Calculated properties

gaseous SbH2Br⁺, doublet, rearranged, cation of: bromodihydridoantimony / ωB97X-D3(BJ) / shortest Sb–H interatomic distance: 1.699 Å / Sb–Br separation: 2.680 Å